DFT results

Compound  Symmetry  Theory  Energy of formation [eV per atom]
MgAl₃As₃Te  P3m1  r2SCAN+rVV10  -0.6